trigonal ordered Mg₀.₅Zn₀.₅O in P3m1, ε_biax = +0.8% in the (0001) plane | PBE+D3(BJ) | volume 12.1 Å^3/atom
monoclinic ordered Sb₂S₁.₅Te₁.₅ in C2/m | PBE+D3(BJ) | volume 28.3 Å^3/atom
rhombohedral CoAl in R3̄m | PBEsol | volume 11.9 Å^3/atom
tetragonal Ba₂TiSnO₆ in P4/mmm, uniaxially strained by +0.75% along [100] | rigid-ion Morse (force field) | volume 13.5 Å^3/atom
Al4TeSeP2 in Fmm2 | PET-OMat-S (machine-learned potential) | volume 22.2 Å^3/atom
tetragonal GeBiInSe₄ in I4̄m2 | PBEsol | volume 25.3 Å^3/atom
rhombohedral CoIr₃Sn₄ in R3 | PBEsol | volume 16.7 Å^3/atom
trigonal LiScS₂ in P3m1 | SevenNet-0+D3(BJ) (machine-learned potential) | volume 20.4 Å^3/atom